Crystal, System, Theory, Remark, Ionisation energy (polarization's positive face) [eV], Electron affinity (polarization's negative face) [eV], Calculated band gap (counting any surface states) [eV]
isolated slab with 8 metal-atom layers built from bulk ferroelectric Pca21 Hf0.5Zr0.5O2 in the (011) orientation, "3 HCl adsorbed for every 37 Å² of each face, alternately stacked Hf and Zr planes, polar direction parallel to c", one-shot HSE06 on r2SCAN+rVV10 orbitals and geometries, not checked against measurements; it may have no barrier to the lower form; some molecules are loosely bound and turn easily; sensitive to the arrangement of H; only metastable; the k-mesh can miss a band edge, 7.52, 4.04, 4.10